Computed values

When orthorhombic IrPd3Ge2 (No. 72) is calculated with r²SCAN, the number of electrons in occupied 5d states per Ir atom is 8.1, the barycentre of the filled part of the Ir 5d band referenced to the Fermi energy is -2.86 eV, the number of electrons in occupied 4d states per Pd atom is 9.3, the barycentre of the filled part of the Pd 4d band referenced to the Fermi energy is -2.89 eV, the number of electrons in occupied 4s states per Ge atom is 1.4 and the barycentre of the filled part of the Ge 4s band referenced to the Fermi energy is -9.20 eV.
When monoclinic Pb2(OH)2BrCl (No. 8) is calculated with r²SCAN shifted to the HSE06 gap, the direct absorption edge (α = 1 μm⁻¹) is 3.61 eV, the computed energy difference ΔE (absorption onset minus band gap) is 0.02 eV, the direct absorption edge (α = 10 μm⁻¹) is 4.50 eV, the coefficient of direct absorption for 589 nm light is 0.00 per μm and the ideal solar cell efficiency for a 0.5 μm thick absorber with direct absorption only is 0.8 %.
We ran r²SCAN on hexagonal Sc6MoAs2 (No. 189) and found that its magnitude of C_Q(As) is 8.28 MHz and its position of the highest-frequency peak in the arsenic NQR spectrum is 4.14 MHz.
We ran r²SCAN on the 193Ir Mössbauer spectrum of orthorhombic WFeRuIr (No. 47) and found that its δ(Ir) relative to metallic Ir is 1.11 mm/s.
When cubic Fr2RbNbF6 (No. 225) is calculated with r²SCAN, the volume per atom is 21.7 Å³ per atom.
When monoclinic Cs2PbCu2Cl6 (No. 12) is calculated with r²SCAN+rVV10, the CBM effective mass is 0.39 m_e.
When CaYAuGa (P4mm) is calculated with r²SCAN, the Bader volume averaged over Ca sites is 14.6 Å³, the Bader volume averaged over Y sites is 16.1 Å³, the Bader volume averaged over Au sites is 32.6 Å³ and the Bader volume averaged over Ga sites is 30.9 Å³.
We ran r²SCAN on orthorhombic Mg2GaTaN4 (No. 31) and found that its CBM effective mass is 1.30 m_e.
When tetragonal TiFeNi6 (No. 123) is calculated with r²SCAN + spin-orbit coupling, the μ₀M_spin is 0.69 T.
We ran r²SCAN on monoclinic KCo2Cr3S8 (No. 12) and found that its ΔE to next VB (same spin) is 0.01 eV.
When Ba2SrGa2Al3 (P63/mmc) is calculated with r²SCAN, the computed electronic band gap is 0.00 eV.
We ran r²SCAN+U on cubic Cs4Ag3CuF12 (No. 229) and found that its avg. Bader charge (Cs) is 0.92 e, its avg. Bader charge (Ag) is 1.11 e, its avg. Bader charge (Cu) is 1.68 e and its avg. Bader charge (F) is -0.73 e.
When cubic Cs2HfAt6 (No. 225) is calculated with r²SCAN shifted to the HSE06 gap + spin-orbit coupling, the coefficient of direct absorption for 589 nm light is 5.3 per μm and the ideal solar cell efficiency for a 0.5 μm thick absorber with direct absorption only is 23.7 %.
When orthorhombic HfZrNi (No. 70) is calculated with r²SCAN, the σ_abs/V for a small spherical nanoparticle in water at λ = 400–700 nm is 16 μm²/μm³ and the σ_abs/V for a small spherical nanoparticle in water at λ = 700–1350 nm is 3.7 μm²/μm³.
When monoclinic Zr2Se3 (No. 9) is calculated with r²SCAN, the volume per atom is 23.4 Å³ per atom.
When tetragonal Y2TiGaN (No. 123) is calculated with r²SCAN, the computed electronic band gap is 0.00 eV.